## In-Ga-Zn oxide (amorphous, 10:1:1 metal atomic ratio), In atom (neighbours O at 2.09, 2.17, 2.19 and 2.22 Å; H at 1.74 Å; nearest metal In at 3.27 Å; 1.74 Å from the defect) at interstitial H (charge -1; as H on metal; nearest metals In at 1.7 Å, In at 2.0 Å, In at 3.1 Å, In at 3.5 Å and Ga at 3.7 Å)
r²SCAN results
remark: not checked against measurements; a learned potential made the glass; usually not the lowest form at this charge; without the cell's charged background, about 0.2 eV higher per unit of positive charge; with the core hole its sign may differ
initial-state In 1s binding-energy shift (relative to its element's mean in the defect-free film): 0.10 eV
initial-state In 1s binding-energy shift (relative to the same atom without the defect): -0.66 eV